First-principles data

formula; space group; case; functional; remark; volume [Å³ per atom]
C₂₀H₈Br₂Mn₂O₈S₂; P1̄; -; rVV10; -; 13.2
PbGe₂Cl₆; C2/m; -; SevenNet-l3i5 (machine-learned potential); doubtful: it relaxed to a cell whose proportions differ from the given one's by over 8%; 39.9
HfNbCoGe2; C2/m; -1% biaxial strain in the (001) plane; r2SCAN meta-GGA; -; 15.4
Cs₂CrClBr₅; I4mm; +2.4% biaxial strain in the (001) plane; SOGGA; -; 31.6